Calculated properties

Calculations on tetragonal ScTiAs (#129) with DFT-r2SCAN yield a theoretical bandgap of 0.00 eV.
Calculations on monoclinic Tl3S2 (#4) with DFT-HSE06 yield a theoretical bandgap of 1.69 eV.